Calculated properties

| Formula | Space group | System | Method | Remark | Result |
|---|---|---|---|---|---|
| 3C-SiC | F-43m | K on Si's site, charge +1, 2 unpaired electrons, no free-carrier scattering, 1e20 defects/cm³, 300 K, relaxation-time approximation | r2SCAN + T-matrix and Boltzmann transport | this method missed its lab check on dopants that give free carriers; the defect's scattering is probably a little low; leaves out scattering by the defect's spin or reorientation; may not be converged in the phonon mesh | phonon frequency (below which 50% of the heat is carried) 2.1 THz; phonon mean free path (below which 50% of the heat is carried) 2000 nm |
| diamond (C) | - | F substitutional, charge -1, 2 unpaired electrons, no free-carrier scattering, 1e20 defects/cm³, 300 K, relaxation-time approximation | HSE06 (partly with r2SCAN force constants) + T-matrix and Boltzmann transport | the same calculation in r2SCAN missed its lab check on dopants that give free carriers; leaves out scattering by the defect's spin or reorientation; from a small supercell, whose images affect the defect strongly | phonon frequency (below which 50% of the heat is carried) 4.9 THz; phonon mean free path (below which 50% of the heat is carried) 2300 nm |
| cubic BAs | F-43m | interstitial N, charge +1, no free-carrier scattering, 1e20 defects/cm³, 300 K, relaxation-time approximation | r2SCAN + T-matrix and Boltzmann transport | this method missed its lab check on dopants that give free carriers; rough, as an atom is too loosely held to be harmonic | phonon frequency (below which 50% of the heat is carried) 3.2 THz; phonon mean free path (below which 50% of the heat is carried) 160 nm |
| GaP | - | Sn substituting for Ga, charge +1, no free-carrier scattering, 1e20 defects/cm³, 300 K, relaxation-time approximation | HSE06 (partly with r2SCAN force constants) + T-matrix and Boltzmann transport | the same calculation in r2SCAN missed its lab check on dopants that give free carriers; the defect's scattering is probably a little low | phonon frequency (below which 50% of the heat is carried) 1.8 THz; phonon mean free path (below which 50% of the heat is carried) 660 nm |
| wurtzite GaN | P63mc | Nb on Ga's site, charge +2, no free-carrier scattering, 1e20 defects/cm³, 300 K, relaxation-time approximation | r2SCAN + T-matrix and Boltzmann transport | this method missed its lab check on dopants that give free carriers; the defect's scattering is probably a little low | phonon frequency (below which 50% of the heat is carried) 2.5 THz; phonon mean free path (below which 50% of the heat is carried) 640 nm |
| Ge | - | vanadium substitutional, charge -1, 2 unpaired electrons, no free-carrier scattering, 1e20 defects/cm³, 300 K, relaxation-time approximation | r2SCAN + T-matrix and Boltzmann transport | this method missed its lab check on dopants that give free carriers; leaves out scattering by the defect's spin or reorientation | phonon frequency (below which 50% of the heat is carried) 1.1 THz; phonon mean free path (below which 50% of the heat is carried) 470 nm |
| alpha-Ga2O3 | R-3c | Sb on Ga's site, charge +2, no free-carrier scattering, 1e20 defects/cm³, 300 K, relaxation-time approximation | r2SCAN + T-matrix and Boltzmann transport | this method missed its lab check on dopants that give free carriers; the defect's scattering is probably a little low | phonon frequency (below which 50% of the heat is carried) 2.5 THz; phonon mean free path (below which 50% of the heat is carried) 69 nm |
| α-Al2O3 | R-3c | Re on Al's site, charge +1, 3 unpaired electrons, no free-carrier scattering, 1e20 defects/cm³, 300 K, relaxation-time approximation | PBEsol (partly with r2SCAN force constants) + T-matrix and Boltzmann transport | the same calculation in r2SCAN missed its lab check on dopants that give free carriers; the defect's scattering is probably a little low; leaves out scattering by the defect's spin or reorientation; may not be converged in the phonon mesh | phonon frequency (below which 50% of the heat is carried) 5.2 THz; phonon mean free path (below which 50% of the heat is carried) 26 nm |
| zinc-blende BP | F-43m, cubic | As substituting for P, neutral, 1e20 defects/cm³, 300 K, relaxation-time approximation | r2SCAN + T-matrix and Boltzmann transport | this method missed its lab check | phonon frequency (below which 50% of the heat is carried) 3.6 THz; phonon mean free path (below which 50% of the heat is carried) 650 nm |
| MgO | - | C substituting for Mg, charge -2, 2 unpaired electrons, C relaxed off the site, like an interstitial beside a vacancy, no free-carrier scattering, 1e20 defects/cm³, 300 K, relaxation-time approximation | HSE06 (partly with r2SCAN force constants) + T-matrix and Boltzmann transport | the same calculation in r2SCAN missed its lab check on dopants that give free carriers; the defect's scattering is probably a little low; leaves out scattering by the defect's spin or reorientation | phonon frequency (below which 50% of the heat is carried) 5.9 THz; phonon mean free path (below which 50% of the heat is carried) 22 nm |
| cubic AlP | - | interstitial O, neutral, 1e20 defects/cm³, 300 K, relaxation-time approximation | r2SCAN + T-matrix and Boltzmann transport | this method missed its lab check; may not be converged in the phonon mesh; rough, as an atom is too loosely held to be harmonic; its structure depends on the supercell's size | phonon frequency (below which 50% of the heat is carried) 3.2 THz; phonon mean free path (below which 50% of the heat is carried) 130 nm |
| InP | - | Cu substituting for In, charge -2, no free-carrier scattering, 1e20 defects/cm³, 300 K, relaxation-time approximation | HSE06 (partly with r2SCAN force constants) + T-matrix and Boltzmann transport | the same calculation in r2SCAN missed its lab check on dopants that give free carriers; the defect's scattering is probably a little low; the change in the bonds probably reaches beyond the atoms calculated | phonon frequency (below which 50% of the heat is carried) 1.4 THz; phonon mean free path (below which 50% of the heat is carried) 580 nm |
| zinc-blende GeSi | F-43m | Y on Si's site, ordered model, charge +1, Y relaxed off the site, no free-carrier scattering, 1e20 defects/cm³, 300 K, relaxation-time approximation | HSE06 (partly with r2SCAN force constants) + T-matrix and Boltzmann transport | the same calculation in r2SCAN missed its lab check on dopants that give free carriers; rough, as its electronic state depends on the k-points; the real, disordered material conducts heat much less well | phonon frequency (below which 50% of the heat is carried) 1.1 THz; phonon mean free path (below which 50% of the heat is carried) 740 nm |
| InN | - | 300 K, relaxation-time approximation | HSE06 (partly with r2SCAN force constants) + Boltzmann transport (3- and 4-phonon and isotope scattering) | - | phonon frequency (below which 10% of the heat is carried) 0.76 THz; phonon frequency (below which 50% of the heat is carried) 2.7 THz; phonon frequency (below which 90% of the heat is carried) 4.9 THz |
| GaAs | - | Si substituting for Ga, charge +1, no free-carrier scattering, 1e20 defects/cm³, 300 K, relaxation-time approximation | HSE06 (partly with r2SCAN force constants) + T-matrix and Boltzmann transport | the same calculation in r2SCAN missed its lab check on dopants that give free carriers; the defect's scattering is probably a little low | phonon frequency (below which 50% of the heat is carried) 1.6 THz; phonon mean free path (below which 50% of the heat is carried) 270 nm |
| bixbyite In2O3 | - | Be substituting for In, C2-symmetric In site, charge -1, Be relaxed off the site, no free-carrier scattering, 1e20 defects/cm³, 300 K, relaxation-time approximation | HSE06 (partly with r2SCAN force constants) + T-matrix and Boltzmann transport | the same calculation in r2SCAN missed its lab check on dopants that give free carriers; the defect's scattering is probably a little low | phonon frequency (below which 50% of the heat is carried) 1.3 THz; phonon mean free path (below which 50% of the heat is carried) 110 nm |
| Si | - | Nb substitutional, charge -1, 2 unpaired electrons, no free-carrier scattering, 1e20 defects/cm³, 300 K, relaxation-time approximation | PBEsol (partly with r2SCAN force constants) + T-matrix and Boltzmann transport | the same calculation in r2SCAN missed its lab check on dopants that give free carriers; leaves out scattering by the defect's spin or reorientation; from a small supercell, whose images affect the defect strongly | phonon frequency (below which 50% of the heat is carried) 1.3 THz; phonon mean free path (below which 50% of the heat is carried) 980 nm |
| ZnO | - | As substituting for O, neutral, 1 unpaired electron, 1e20 defects/cm³, 300 K, relaxation-time approximation | r2SCAN + T-matrix and Boltzmann transport | this method missed its lab check; leaves out scattering by the defect's spin or reorientation | phonon frequency (below which 50% of the heat is carried) 2.6 THz; phonon mean free path (below which 50% of the heat is carried) 42 nm |
| cubic BN | - | O substituting for N, charge +1, no free-carrier scattering, 1e20 defects/cm³, 300 K, relaxation-time approximation | r2SCAN + T-matrix and Boltzmann transport | this method missed its lab check on dopants that give free carriers; the defect's scattering is probably a little low | phonon frequency (below which 50% of the heat is carried) 9.0 THz; phonon mean free path (below which 50% of the heat is carried) 370 nm |
| AlN | - | W substituting for Al, charge +1, 2 unpaired electrons, no free-carrier scattering, 1e20 defects/cm³, 300 K, relaxation-time approximation | r2SCAN + T-matrix and Boltzmann transport | this method missed its lab check on dopants that give free carriers; the defect's scattering is probably a little low; leaves out scattering by the defect's spin or reorientation | phonon frequency (below which 50% of the heat is carried) 7.2 THz; phonon mean free path (below which 50% of the heat is carried) 46 nm |
| ZnInGaO4 | R3m, rhombohedral | Na substituting for Ga, ordered model, charge -2, no free-carrier scattering, 1e20 defects/cm³, 300 K, relaxation-time approximation | r2SCAN + T-matrix and Boltzmann transport | this method missed its lab check on dopants that give free carriers; the defect's scattering is probably a little low; the real, disordered material conducts heat much less well | phonon frequency (below which 50% of the heat is carried) 1.5 THz; phonon mean free path (below which 50% of the heat is carried) 210 nm |
| bromellite (BeO) | - | interstitial H, charge -1, no free-carrier scattering, 1e20 defects/cm³, 300 K, relaxation-time approximation | PBEsol (partly with r2SCAN force constants) + T-matrix and Boltzmann transport | the same calculation in r2SCAN missed its lab check on dopants that give free carriers; the defect's scattering is probably a little low | phonon frequency (below which 50% of the heat is carried) 6.9 THz; phonon mean free path (below which 50% of the heat is carried) 92 nm |
| monoclinic ZrO2 | - | 300 K, relaxation-time approximation | HSE06 (partly with r2SCAN force constants) + Boltzmann transport (3- and 4-phonon and isotope scattering) | the host's anharmonic force constants fit less well than usual | phonon frequency (below which 10% of the heat is carried) 0.92 THz; phonon frequency (below which 50% of the heat is carried) 2.8 THz; phonon frequency (below which 90% of the heat is carried) 8.1 THz |
| beta-Si3N4 | P63/m | interstitial Fe, charge +1, 3 unpaired electrons, no free-carrier scattering, 1e20 defects/cm³, 300 K, relaxation-time approximation | r2SCAN + T-matrix and Boltzmann transport | this method missed its lab check on dopants that give free carriers; the defect's scattering is probably a little low; leaves out scattering by the defect's spin or reorientation; this method makes the pure crystal's conductivity far too high | phonon frequency (below which 50% of the heat is carried) 5.9 THz; phonon mean free path (below which 50% of the heat is carried) 130 nm |